- SrGa4O7 (#15), mobile holes (h⁺): r2SCAN with spin–orbit coupling Seebeck coefficient (1e+18 cm⁻³ doping, 900 K) 739 μV/K, Seebeck coefficient (1e+19 cm⁻³ doping, 900 K) 541 μV/K, Seebeck coefficient (1e+20 cm⁻³ doping, 900 K) 341 μV/K, Seebeck coefficient (1e+21 cm⁻³ doping, 900 K) 132 μV/K
- BaPtGe (#198), mobile holes (h⁺): HSE06 with spin–orbit coupling Seebeck coefficient (1e+18 cm⁻³ doping, 900 K) 17 μV/K, Seebeck coefficient (1e+19 cm⁻³ doping, 900 K) 17 μV/K, Seebeck coefficient (1e+20 cm⁻³ doping, 900 K) 17 μV/K, Seebeck coefficient (1e+21 cm⁻³ doping, 900 K) 18 μV/K
- InGa2As3 (#9), mobile holes (h⁺): HSE06 with spin–orbit coupling Seebeck coefficient (1e+18 cm⁻³ doping, 900 K) 605 μV/K, Seebeck coefficient (1e+19 cm⁻³ doping, 900 K) 420 μV/K, Seebeck coefficient (1e+20 cm⁻³ doping, 900 K) 236 μV/K, Seebeck coefficient (1e+21 cm⁻³ doping, 900 K) 101 μV/K
- IrAsP (#14), mobile electrons: HSE06 with spin–orbit coupling Seebeck coefficient (1e+18 cm⁻³ doping, 900 K) -696 μV/K, Seebeck coefficient (1e+19 cm⁻³ doping, 900 K) -506 μV/K, Seebeck coefficient (1e+20 cm⁻³ doping, 900 K) -314 μV/K, Seebeck coefficient (1e+21 cm⁻³ doping, 900 K) -162 μV/K